- the aqueous oxidation of the Si-Ge bond of Si(OH)3-GeH3 (a cluster model of SiGe) by peracetic acid with HF, 3 further explicit waters, etchant at 1 mol/L, its parts already together, multistep oxidation: LC-ωPBE-D3(BJ)/SMD//B3LYP-D4 (remark: this method missed its lab check; ωB97M-V's barriers for Ge and SiGe are far above those from measured etch rates) ΔG‡(25 °C, largest rise from reactants or any earlier minimum) 100.8 kJ mol⁻¹, log10 of the Eyring rate constant per bond (s⁻¹) at 25 °C and 1 M preassociated etchant -4.9
- SiF3-H + ClO⁻ reaction (Si–H oxidation in water), 3 further explicit waters, etchant at 1 mol/L, an alternative to the lowest path found, multistep oxidation: ωB97M-V/SMD//B3LYP-D4 (remark: this method missed its lab check; rough, as a constrained structure stands in for a saddle; only the oxidant's O transfer was searched, and its Cl transfer may be much faster) ΔG‡(25 °C, largest rise from reactants or any earlier minimum) 67.9 kJ mol⁻¹
- neutral Si–O bond hydrolysis in Si(OH)2F–OSiH3 (SiO2 cluster model) in water, 4 further explicit waters, in pure water, associative path: ωB97M-V/SMD//B3LYP-D4 (remark: this method missed its lab check) ΔG‡(25 °C, largest rise from reactants or any earlier minimum) 55.4 kJ mol⁻¹, log10 of the pseudo-first-order Eyring rate constant per bond in s⁻¹ at 25 °C in pure water 3.1
- GeH(OH)2-SiH3 + OH⁻ + N(CH3)4⁺ reaction (aqueous, Ge-Si cleavage, SiGe cluster model), 3 further explicit waters, etchant at 1 mol/L, its parts already together, associative path: ωB97M-V/C-PCM//B3LYP-D4 (remark: this method missed its lab check; ωB97M-V's barriers for Ge and SiGe are far above those from measured etch rates) ΔG‡(25 °C, largest rise from reactants or any earlier minimum) 58.0 kJ mol⁻¹, log10 of the Eyring rate constant per bond (s⁻¹) at 25 °C and 1 M preassociated etchant 2.6
- the aqueous oxidation of the Ge-Sn bond of GeH2(OH)-SnH3 (a cluster model of GeSn) by H2O2, 3 further explicit waters, etchant at 1 mol/L, an alternative to the lowest path found, one-step oxidation: PBE0-D3(BJ)/SMD//B3LYP-D4 (remark: this method missed its lab check) ΔG‡(25 °C, largest rise from reactants or any earlier minimum) 131.8 kJ mol⁻¹
- the aqueous cleavage of the Si-O bond of SiF3-OTi(OH)3 (a cluster model of a silicate of Ti) by F⁻, 3 further explicit waters, etchant at 1 mol/L, an alternative to the lowest path found, associative path: ωB97M-V/SMD//B3LYP-D4 (remark: this method missed its lab check; the metal has fewer neighbors than in many solids, so may react far more easily than its film; the metal may hold too few waters; forms with a further bridge, which can be much lower, were left out) ΔG‡(25 °C, largest rise from reactants or any earlier minimum) 55.1 kJ mol⁻¹
- attack of H3PO4 on Sn(CH3)2(OH)-OSn(OH)2CH3 (a cluster representing a tin-oxo resist) that breaks the Sn–O bond in water, 3 further explicit waters, etchant at 1 mol/L, a path on which the metal first binds the new group: PBE0-D3(BJ)/SMD//B3LYP-D4 (remark: this method missed its lab check; rough, as its top isn't a saddle; the metal has fewer neighbors than in many solids, so may react far more easily than its film; the metal may hold too few waters; ωB97M-V's barriers on metals are below measured ones; forms with a further bridge, which can be much lower, were left out) ΔG‡(25 °C, largest rise from reactants or any earlier minimum) 30.8 kJ mol⁻¹, common logarithm of the transition-state theory (TST) rate per bond per second in 1 molar etchant at 25 °C 7.4
- aqueous oxidation of the Si-H bond of SiH-H on an edge of a ten-atom cage cut from silicon and capped with H, as on a (100) face (a cluster model of silicon) by ClO⁻, 3 further explicit waters, etchant at 1 mol/L, multistep oxidation: PBE0-D3(BJ)/SMD//B3LYP-D4 (remark: this method missed its lab check; only the oxidant's O transfer was searched, and its Cl transfer may be much faster) ΔG‡(25 °C, largest rise from reactants or any earlier minimum) 74.4 kJ mol⁻¹, common logarithm of the transition-state theory (TST) rate per bond per second in 1 molar etchant at 25 °C -0.2
- cleavage of the Hf–O bond by H3PO4 in water for the Hf(OH)3-OHf(OH)3 cluster model of HfO2, 1 further explicit water, etchant at 1 mol/L, a path on which the metal first binds the new group: LC-ωPBE-D3(BJ)/SMD//B3LYP-D4 (remark: this method missed its lab check; the metal has fewer neighbors than in many solids, so may react far more easily than its film; the metal may hold too few waters; ωB97M-V's barriers on metals are below measured ones; forms with a further bridge, which can be much lower, were left out) ΔG‡(25 °C, largest rise from reactants or any earlier minimum, incl. off-path) 54.9 kJ mol⁻¹, common logarithm of the transition-state theory (TST) rate per bond per second in 1 molar etchant at 25 °C 3.2
- the aqueous cleavage of the Si-N bond of Si(CH3)2(NH2)-NHSiH3 (a cluster model of SiCN) by F⁻ with NH4⁺, 3 further explicit waters, etchant at 1 mol/L, its parts already together, an alternative to the lowest path found, associative path: ωB97M-V/C-PCM//B3LYP-D4 (remark: this method missed its lab check; ωB97M-V's Si-N barriers are far below those from measured etch rates) ΔG‡(25 °C, largest rise from reactants or any earlier minimum) 81.2 kJ mol⁻¹
- attack of aqueous F⁻ that breaks the Si–Si bond of the SiGe cluster model SiF3-Si(SiH3)2GeH3, 3 further explicit waters, etchant at 1 mol/L, associative path: ωB97M-V/C-PCM//B3LYP-D4 (remark: this method missed its lab check; the vibrations don't confirm a saddle) ΔG‡(25 °C, largest rise from reactants or any earlier minimum) 34.9 kJ mol⁻¹, common logarithm of the transition-state theory (TST) rate per bond per second in 1 molar etchant at 25 °C 6.7
- the aqueous cleavage of the Ti-O bond of Ti(OH)3-OTi(OH)3 (a cluster model of TiO2) by HCl, 3 further explicit waters, etchant at 1 mol/L, its parts already together, a path on which the metal first binds the new group: PBE0-D3(BJ)/SMD//B3LYP-D4 (remark: this method missed its lab check; the metal has fewer neighbors than in many solids, so may react far more easily than its film; the metal may hold too few waters; ωB97M-V's barriers on metals are below measured ones; forms with a further bridge, which can be much lower, were left out) ΔG‡(25 °C, largest rise from reactants or any earlier minimum) 59.3 kJ mol⁻¹, log10 of the Eyring rate constant per bond (s⁻¹) at 25 °C and 1 M preassociated etchant 2.4
- aqueous cleavage of the Si-O bond of Si(OH)3-OB(OH)3⁻ (a cluster model of borosilicate glass) by HO2⁻ (keeping its O-O bond), 3 further explicit waters, etchant at 1 mol/L, an alternative to the lowest path found, associative path: ωB97M-V/SMD//B3LYP-D4 (remark: this method missed its lab check; continuum solvation is poor at so high a charge) ΔG‡(25 °C, largest rise from reactants or any earlier minimum) 65.1 kJ mol⁻¹
- aqueous cleavage of the Si-O bond of Si(OH)3-OPO(OH)2 (a cluster model of phosphosilicate glass) by OH⁻ with N(CH3)4⁺, 3 further explicit waters, etchant at 1 mol/L, its parts already together, an alternative to the lowest path found, associative path: r2SCAN-D4/SMD//B3LYP-D4 (remark: this method missed its lab check) ΔG‡(25 °C, largest rise from reactants or any earlier minimum) 52.1 kJ mol⁻¹
- cleavage of the Si–O bond in Si(CH3)(OH)2-OSiH3, a molecular model of low-k organosilicate glass, by the OH⁻ ion in water, 4 further explicit waters, etchant at 1 mol/L, associative path: ωB97M-V/C-PCM//B3LYP-D4 (remark: this method missed its lab check) ΔG‡(25 °C, largest rise from reactants or any earlier minimum) 59.3 kJ mol⁻¹, common logarithm of the transition-state theory (TST) rate per bond per second in 1 molar etchant at 25 °C 2.4
- the aqueous cleavage of the Ge-Si bond of Ge(SiH3)(OH)2-SiH3 (a cluster model of SiGe) by HF, 4 further explicit waters, etchant at 1 mol/L, an alternative to the lowest path found, associative path: LC-ωPBE-D3(BJ)/SMD//B3LYP-D4 (remark: this method missed its lab check; ωB97M-V's barriers for Ge and SiGe are far above those from measured etch rates) ΔG‡(25 °C, largest rise from reactants or any earlier minimum) 164.8 kJ mol⁻¹
- NH4⁺-assisted cleavage by F⁻ of the Si–Ge bond in a SiH(GeH3)2-GeH3 cluster representing SiGe in water, 3 further explicit waters, etchant at 1 mol/L, its parts already together, associative path: LC-ωPBE-D3(BJ)/SMD//B3LYP-D4 (remark: this method missed its lab check; ωB97M-V's barriers for Ge and SiGe are far above those from measured etch rates) ΔG‡(25 °C, largest rise from reactants or any earlier minimum) 109.6 kJ mol⁻¹, log10 of the Eyring rate constant per bond (s⁻¹) at 25 °C and 1 M preassociated etchant -6.4
- Si–H oxidation in Si(SiH3)F2–H (Si model cluster) by ClO⁻(aq), 3 further explicit waters, etchant at 1 mol/L, multistep oxidation: PBE0-D3(BJ)/SMD//B3LYP-D4 (remark: this method missed its lab check; only the oxidant's O transfer was searched, and its Cl transfer may be much faster) ΔG‡(25 °C, largest rise from reactants or any earlier minimum) 48.8 kJ mol⁻¹, common logarithm of the transition-state theory (TST) rate per bond per second in 1 molar etchant at 25 °C 4.2
- aqueous reaction of [In(OH)3-NH2]⁻, a cluster representing InN in basic solution, with HF2⁻ to cleave the In-N bond, 3 further explicit waters, etchant at 1 mol/L, an alternative to the lowest path found, a path on which the metal first binds the new group: PBE0-D3(BJ)/SMD//B3LYP-D4 (remark: this method missed its lab check; continuum solvation is poor at so high a charge; the metal has fewer neighbors than in many solids, so may react far more easily than its film; the metal may hold too few waters; ωB97M-V's barriers on metals are below measured ones) ΔG‡(25 °C, largest rise from reactants or any earlier minimum) 39.4 kJ mol⁻¹
- reaction in which OH⁻ cleaves the Ge–N bond of GeF3-NH2, a model fragment of an oxidised germanium nitride surface, in an aqueous medium, 3 further explicit waters, etchant at 1 mol/L, an alternative to the lowest path found, associative path: DLPNO-CCSD(T)/CBS//B3LYP-D4 plus ωB97M-V/SMD solvation (remark: this method missed its lab check) ΔG‡(25 °C, largest rise from reactants or any earlier minimum) 48.2 kJ mol⁻¹
- the aqueous oxidation of the Ge-Ge bond of Ge(GeH3)2(OH)-GeH3 (a cluster model of germanium) by H2O2, 3 further explicit waters, etchant at 1 mol/L, an alternative to the lowest path found, multistep oxidation: ωB97M-V/C-PCM//B3LYP-D4 (remark: this method missed its lab check; ωB97M-V's barriers for Ge and SiGe are far above those from measured etch rates) ΔG‡(25 °C, largest rise from reactants or any earlier minimum) 156.7 kJ mol⁻¹
- the aqueous oxidation of the Si-H bond of SiH(CH3)2-H (a cluster model of hydrogen-rich SiC or SiCO) by HO2⁻, 3 further explicit waters, etchant at 1 mol/L, one-step oxidation: DLPNO-CCSD(T)/CBS//B3LYP-D4 plus ωB97M-V/SMD solvation (remark: this method missed its lab check) ΔG‡(25 °C, largest rise from reactants or any earlier minimum) 76.4 kJ mol⁻¹, common logarithm of the transition-state theory (TST) rate per bond per second in 1 molar etchant at 25 °C -0.6
- the aqueous cleavage of the Si-Sb bond of SiH2(OH)-SbH2 (a cluster model of antimony-doped silicon) by HF2⁻ with NH4⁺, 3 further explicit waters, etchant at 1 mol/L, its parts already together, associative path: r2SCAN-D4/SMD//B3LYP-D4 (remark: this method missed its lab check) ΔG‡(25 °C, largest rise from reactants or any earlier minimum) 45.3 kJ mol⁻¹, log10 of the Eyring rate constant per bond (s⁻¹) at 25 °C and 1 M preassociated etchant 4.9
- SiH3-GeH3 + HF2⁻ + NH4⁺ reaction (aqueous, Si-Ge cleavage, SiGe cluster model), 3 further explicit waters, etchant at 1 mol/L, its parts already together, associative path: PBE0-D3(BJ)/SMD//B3LYP-D4 (remark: this method missed its lab check; rough, as its top isn't a saddle; ωB97M-V's barriers for Ge and SiGe are far above those from measured etch rates) ΔG‡(25 °C, largest rise from reactants or any earlier minimum) 88.6 kJ mol⁻¹, log10 of the Eyring rate constant per bond (s⁻¹) at 25 °C and 1 M preassociated etchant -2.7
- F⁻/NH4⁺ attack on the Si–O bond of Si(NH2)(OH)2–OSiH3 (SiON cluster model) in water, 3 further explicit waters, etchant at 1 mol/L, its parts already together, associative path: r2SCAN-D4/SMD//B3LYP-D4 (remark: this method missed its lab check) ΔG‡(25 °C, largest rise from reactants or any earlier minimum) 58.4 kJ mol⁻¹, log10 of the Eyring rate constant per bond (s⁻¹) at 25 °C and 1 M preassociated etchant 2.6
- aq. ClO⁻ oxidation of SiH2F-SiH3 (Si-Si bond, Si cluster model), 3 further explicit waters, etchant at 1 mol/L, an alternative to the lowest path found, multistep oxidation: LC-ωPBE-D3(BJ)/SMD//B3LYP-D4 (remark: this method missed its lab check; only the oxidant's O transfer was searched, and its Cl transfer may be much faster) ΔG‡(25 °C, largest rise from reactants or any earlier minimum) 73.5 kJ mol⁻¹
- W-O bond breaking by HF2⁻(aq) in WO3 modeled as a WO2(OH)-OWO2OH cluster, 4 further explicit waters, etchant at 1 mol/L, a path on which the metal first binds the new group: LC-ωPBE-D3(BJ)/SMD//B3LYP-D4 (remark: this method missed its lab check; the metal has fewer neighbors than in many solids, so may react far more easily than its film; the metal may hold too few waters; ωB97M-V's barriers on metals are below measured ones; forms with a further bridge, which can be much lower, were left out) ΔG‡(25 °C, largest rise from reactants or any earlier minimum) 51.9 kJ mol⁻¹, common logarithm of the transition-state theory (TST) rate per bond per second in 1 molar etchant at 25 °C 3.7
- the aqueous cleavage of the Si-O bond of Si(OH)3-OSiH3 (a cluster model of SiO2) by acid hydrolysis with H3O⁺, 4 further explicit waters, etchant at 1 mol/L, associative path: ωB97M-V/C-PCM//B3LYP-D4 (remark: this method missed its lab check; probably too high, as the hydronium must stay beside the bond) ΔG‡(25 °C, largest rise from reactants or any earlier minimum) 83.3 kJ mol⁻¹, common logarithm of the transition-state theory (TST) rate per bond per second in 1 molar etchant at 25 °C -1.8
- aqueous-phase oxidation of SiH-Si at its Si-Si bond (corner site, H-passivated Si10 cluster, (111) model) by H2O2 with NH3, 3 further explicit waters, etchant at 1 mol/L, its parts already together, an alternative to the lowest path found, multistep oxidation: r2SCAN-D4/SMD//B3LYP-D4 (remark: this method missed its lab check) ΔG‡(25 °C, largest rise from reactants or any earlier minimum) 56.3 kJ mol⁻¹
- the aqueous oxidation of the Si-H bond of Si(CH3)3-H (a cluster model of hydrogen-rich SiC or SiCO) by H2O2, 3 further explicit waters, etchant at 1 mol/L, one-step oxidation: LC-ωPBE-D3(BJ)/SMD//B3LYP-D4 (remark: this method missed its lab check; B3LYP-D4 and ωB97M-V disagree, so the saddle may be misplaced) ΔG‡(25 °C, largest rise from reactants or any earlier minimum) 186.7 kJ mol⁻¹, common logarithm of the transition-state theory (TST) rate per bond per second in 1 molar etchant at 25 °C -19.9
- Si–Si bond cleavage in the silicon cluster model SiH(OH)2-SiH3 by HF and H3O⁺ in aqueous solution, 3 further explicit waters, etchant at 1 mol/L, its parts already together, an alternative to the lowest path found, associative path: PBE0-D3(BJ)/SMD//B3LYP-D4 (remark: this method missed its lab check) ΔG‡(25 °C, largest rise from reactants or any earlier minimum) 102.3 kJ mol⁻¹
- the aqueous cleavage of the Si-O bond of Si(OH)2F-OSi(OH)3 (a cluster model of SiO2) by acid hydrolysis with H3O⁺, 2 further explicit waters, etchant at 1 mol/L, associative path: ωB97M-V/C-PCM//B3LYP-D4 (remark: this method missed its lab check; probably too high, as the hydronium must stay beside the bond) ΔG‡(25 °C, largest rise from reactants or any earlier minimum) 88.2 kJ mol⁻¹, common logarithm of the transition-state theory (TST) rate per bond per second in 1 molar etchant at 25 °C -2.7